First-principles data

Within ωB97X-D3(BJ), the gas-phase protolysis PtF6 + (CH3)3CNH2 → Pt((CH3)3CNH)F5 + HF (remark: a species has a lower, rearranged form; a species is a high-lying triplet, not what would really form) is found to have an entropy of reaction at 298 K and 1 bar of -2.0 J/(mol K) and a ΔZPE_rxn of -10.9 kJ/mol. Within ωB97X-D3(BJ), the gas-phase protolysis Ir(EtCp)(CO)2 + HCl → IrCl(CO)2 + EtCpH (EtCpH: 1-ethylcyclopentadiene) is found to have an entropy of reaction at 298 K and 1 bar of 46.3 J/(mol K) and a ΔZPE_rxn of 7.7 kJ/mol. the gas-phase insertion Ni(tmeda)Cl2 + SiCl2 → Ni(SiCl3)(tmeda)Cl (tmeda: tetramethylethylenediamine) was studied in ωB97X-D3(BJ) (remark: a ground state's spin is unsure), where its entropy of reaction at 298 K and 1 bar equals -179.4 J/(mol K) and its ΔZPE_rxn equals 5.8 kJ/mol. Within PBE0-D3(BJ), the gas-phase reaction Y(OMe)3 + H2O → Y(OH)(OMe)2 + MeOH (remark: not checked against measurements) is found to have a reaction entropy at 298 K and 1 bar of 20 J/(mol K). Within ωB97X-D3(BJ), Hf(CH₃O)(OH)₃ + H₂O → Hf(OH)₄ + CH₃OH (gas-phase protonolysis) is found to have an entropy of reaction at 298 K and 1 bar of 4.3 J/(mol K) and a ΔZPE_rxn of 2.1 kJ/mol. the gas-phase protolysis SiCl(CH3)3 + CH3SH → Si(CH3)3(SCH3) + HCl was studied in ωB97X-D3(BJ), where its entropy of reaction at 298 K and 1 bar equals -10.8 J/(mol K) and its ΔZPE_rxn equals -4.2 kJ/mol. Within ωB97X-D3(BJ), the gas-phase protolysis Ti(N(CH3)2)3Cp + HI → Ti(N(CH3)2)3I + CpH is found to have an entropy of reaction at 298 K and 1 bar of 34.1 J/(mol K) and a ΔZPE_rxn of 9.2 kJ/mol. Within ωB97X-D3(BJ), the gas-phase insertion reaction of SiF₂ with IrCl(CO)₃ giving Ir(SiClF₂)(CO)₃ is found to have an entropy of reaction at 298 K and 1 bar of -158.6 J/(mol K) and a ΔZPE_rxn of 6.7 kJ/mol. Within ωB97X-D3(BJ), the gas-phase protolysis WO(OH)3F + H2O → WO(OH)4 + HF is found to have an entropy of reaction at 298 K and 1 bar of -2.5 J/(mol K) and a ΔZPE_rxn of -1.6 kJ/mol. the vapor-phase abstraction reaction of IrH(CO)₄ with chlorine atoms producing Ir(CO)₄ and HCl was studied in ωB97X-D3(BJ), where its entropy of reaction at 298 K and 1 bar equals 21.0 J/(mol K) and its ΔZPE_rxn equals -4.9 kJ/mol. Within ωB97X-D3(BJ), the gas-phase ligand exchange BBr2CH2CH3 + Zn(C2H5)2 → BBr(CH2CH3)2 + Zn(C2H5)Br is found to have an entropy of reaction at 298 K and 1 bar of -11.2 J/(mol K) and a ΔZPE_rxn of 3.9 kJ/mol.